Calculated properties

When the 193Ir Mössbauer spectrum of RhIrPt2 in P4/nmm is calculated with DFT (r2SCAN), the Ir isomer shift relative to Ir metal is 0.09 mm/s.
We ran DFT (r2SCAN) on tetragonal MgPt$_{9}$Sb$_{2}$ in P4/mmm and found that its shear modulus G is 54.2 GPa, its tensile modulus is 150 GPa, its transverse contraction ratio is 0.38, its crystallographic density D$_{x}$ is 17.4 g/cm3, its hydrostatic bulk modulus is 205 GPa and its Ranganathan–Ostoja-Starzewski anisotropy index is 0.28.
When triclinic EuKO$_{8}$S$_{2}$ in P$\bar{1}$ is calculated with DFT (r2SCAN), the V$_{zz}$(K) is -1.71 ×10²¹ V/m², the asymmetry parameter of the electric field gradient at K is 0.81, the absolute value of the nuclear quadrupole coupling constant of potassium is 2.49 MHz and the max. NQR freq. (K) is 1.37 MHz.
When Li4TlBr5 in P3m1 is calculated with hybrid DFT (HSE06), the calculated E$_{gap}$ is 3.21 eV.
When Sr5Ag2Sn in I4/mcm is calculated with DFT (r2SCAN), the nearest-neighbour spacing d(Ag–Ag) is 2.79 Å, the d$_{NN}$(Sr–Ag) is 3.40 Å and the d$_{NN}$(Sr–Sn) is 3.58 Å.
We ran DFT (r2SCAN) on monoclinic Mn$_{9}$Nb$_{2}$Y in C2/m and found that its resistivity–mean free path product along the worst axis is 89.1 ×10⁻¹⁶ Ω m².
We ran DFT (r2SCAN) on tetragonal Cu$_{2}$InO$_{4}$ in I4$_{1}$/a and found that its m$_{h}$ (∥ ab) is 4.2 m0 and its hole effective mass along c is 3.2 m0.
We ran DFT (r2SCAN) on CaRh4Sb2 in P42/mnm and found that its ε″ (interband, 0.5 eV) is 42, its ε″ (interband, 0.75 eV) is 28, its ε″ (interband, 1 eV) is 35, its ε″ (interband, 1.25 eV) is 35, its ε″ (interband, 1.5 eV) is 30 and its ε″ (interband, 2 eV) is 24.
When CsIn2Br3 in Pmc21 is calculated with r²SCAN+rVV10 shifted to the HSE06 gap, the calculated offset of the absorption onset above the band gap is 0.39 eV, the direct optical absorption onset E$_{onset}$ at 10 μm⁻¹ is 2.84 eV, the direct optical absorption coefficient α at λ = 589 nm is 0.00 per μm and the ideal PCE at 0.5 μm absorber thickness (direct transitions only) is 12.5 %.
When cubic GaTe$_{8}$Ti$_{4}$ in F$\bar{4}$3m is calculated with r²SCAN+rVV10, the V$_{zz}$(Ga) is -1.58 ×10²¹ V/m², the asymmetry parameter of the electric field gradient at Ga is 0.00, the absolute value of the nuclear quadrupole coupling constant of gallium is 6.55 MHz, the max. NQR freq. (Ga) is 3.28 MHz, the V$_{zz}$(Ti) is -2.64 ×10²¹ V/m² and the asymmetry parameter of the electric field gradient at Ti is 0.70.
We ran r²SCAN+rVV10 on triclinic C$_{10}$H$_{14}$Cu$_{2}$N$_{4}$O$_{8}$ in P$\bar{1}$ and found that its 300 K effective density of valence-band states N$_{V}$ is 6.2e+20 cm⁻³, its energy offset ΔE to the next same-spin valence band is 0.16 eV and its energy offset to the valence-band maximum of the other spin channel is 0.12 eV.
When Y3Cu4Si2 in C2/m is calculated with DFT (r2SCAN), the unscreened Drude plasma energy is 3.51 eV, the lowest bare plasma energy over all polarisations is 3.00 eV, the lowest plasmon frequency is 14.13 eV, the localized surface plasmon resonance quality factor −ε$_{1}$/ε$_{2}$ at 633 nm is 0.66, the solar absorptance α$_{s}$ (opaque) is 41 % and the luminous transmittance T$_{lum}$ for a 10 nm thin film is 40 %.
When tetragonal Cu$_{8}$LaNi$_{4}$ in I4/mmm is calculated with DFT (r2SCAN), the nearest-neighbour spacing d(Ni–Ni) is 2.39 Å, the d$_{NN}$(Ni–Cu) is 2.41 Å, the nearest-neighbour spacing d(Cu–Cu) is 2.44 Å and the d$_{NN}$(La–Cu) is 2.96 Å.
We ran DFT (r2SCAN) on triclinic N$_{2}$OZr$_{2}$ in P1 and found that its ΔE$_{f}$ is -2.40 eV per atom.
When orthorhombic EuInPd in Pnma is calculated with DFT (r2SCAN), the second-order elastic constant C$_{11}$ is 90.2 GPa, the second-order elastic constant C$_{12}$ is 52.8 GPa, the second-order elastic constant C$_{13}$ is 41.6 GPa, the second-order elastic constant C$_{22}$ is 89.4 GPa, the second-order elastic constant C$_{23}$ is 67.9 GPa and the second-order elastic constant C$_{33}$ is 102 GPa.
When triclinic C$_{36}$H$_{20}$N$_{10}$O$_{10}$Pb$_{2}$ in P$\bar{1}$ is calculated with r²SCAN+rVV10 shifted to the HSE06 gap, the direct optical absorption onset E$_{onset}$ at 1 μm⁻¹ is 3.72 eV, the calculated offset of the absorption onset above the band gap is 0.09 eV, the direct optical absorption onset E$_{onset}$ at 10 μm⁻¹ is 4.24 eV, the direct optical absorption coefficient α at λ = 589 nm is 0.00 per μm and the ideal PCE at 0.5 μm absorber thickness (direct transitions only) is 0.4 %.
When monoclinic CuNaSe$_{3}$Te in P2$_{1}$/m is calculated with r²SCAN+rVV10, the ΔE$_{f}$ is -0.37 eV per atom.
We ran DFT (r2SCAN) on rhombohedral InMg$_{2}$Tl in R$\bar{3}$m and found that its ε″ (interband, 0.5 eV) is 52, its ε″ (interband, 0.75 eV) is 44, its ε″ (interband, 1 eV) is 31, its ε″ (interband, 1.25 eV) is 32, its ε″ (interband, 1.5 eV) is 30 and its ε″ (interband, 2 eV) is 18.
When triclinic AuF$_{6}$Sn in P$\bar{1}$ is calculated with r²SCAN+rVV10, the E_above_hull is 29 meV per atom, the cohesion energy is 3.61 eV per atom, the crystallographic density D$_{x}$ is 6.25 g/cm3 and the DFT+SOC formation energy is -2.030 eV per atom.
When triclinic C$_{30}$H$_{18}$N$_{6}$ in P$\bar{1}$ is calculated with r²SCAN+rVV10, the m$_{e}$* is 20.00 m0.
When rhombohedral Ni$_{2}$O$_{6}$SrTe in R3 is calculated with r²SCAN+U, the V$_{zz}$(Sr) is 8.64 ×10²¹ V/m², the asymmetry parameter of the electric field gradient at Sr is 0.00, the absolute value of the nuclear quadrupole coupling constant of strontium is 63.7 MHz, the max. NQR freq. (Sr) is 10.6 MHz, the V$_{zz}$(Te) is 0.39 ×10²¹ V/m² and the asymmetry parameter of the electric field gradient at Te is 0.00.
We ran DFT (r2SCAN) on tetragonal Ga$_{2}$MgZr in P4/mmm and found that its V/N is 17.8 Å³ per atom.
When orthorhombic Ce$_{2}$PbZn$_{5}$ in Cmcm is calculated with DFT (r2SCAN), the net spin magnetisation including spin-orbit coupling is 2.11 μB per formula unit.
When ScPd2Zn3 in P6/mmm is calculated with DFT (r2SCAN), the D(E$_{F}$) is 0.53 per eV per atom.
When orthorhombic ordered Mg$_{0.5}$Zn$_{0.5}$Se in Pna2$_{1}$ is calculated with r²SCAN + SOC, the spin-orbit splitting energy Δ$_{0}$ of the valence band is 0.37 eV, the energy separation of the spin-split valence bands is 0.00 meV and the spin-splitting energy ΔE (CB) is 0.00 meV.
When Ag10Ge3S11 in P-1 is calculated with DFT (r2SCAN), the calculated minimum vertical gap between the valence and conduction bands is 1.44 eV.
We ran r²SCAN+rVV10 on rhombohedral O$_{6}$SbSe$_{2}$ in R3 and found that its resistivity–mean free path product along the worst axis is 210 ×10⁻¹⁶ Ω m².
We ran DFT (r2SCAN) on monoclinic Ga$_{3}$In$_{2}$Mg$_{4}$ in C2/m and found that its nearest-neighbour spacing d(Ga–Ga) is 2.75 Å, its d$_{NN}$(Mg–Ga) is 2.98 Å and its d$_{NN}$(Mg–In) is 3.03 Å.
When tetragonal Au$_{2}$CdF$_{8}$ in P4/mcc is calculated with DFT (r2SCAN), the E_above_hull is 0.0 meV per atom, the cohesion energy is 2.94 eV per atom, the crystallographic density D$_{x}$ is 6.40 g/cm3 and the DFT+SOC formation energy is -1.603 eV per atom.
When PdRh3Te6 in R3 is calculated with DFT (r2SCAN), the second-order elastic constant C$_{11}$ is 152 GPa, the second-order elastic constant C$_{12}$ is 80.0 GPa, the second-order elastic constant C$_{13}$ is 82.7 GPa, the second-order elastic constant C$_{33}$ is 103 GPa, the second-order elastic constant C$_{44}$ is 32.3 GPa and the second-order elastic constant C$_{14}$ is 0.1 GPa.
When monoclinic KNaV$_{4}$O$_{9}$·2H$_{2}$O in C2/c is calculated with hybrid DFT (HSE06), the size of the largest magnetic moment inside any vanadium atomic sphere is 0.70 Bohr magnetons.
When monoclinic C$_{3}$Hf$_{4}$P$_{3}$Ti$_{2}$ in C2/c is calculated with DFT (r2SCAN), the mean energy of the filled phosphorus 3p states measured from the Fermi level is -3.35 eV.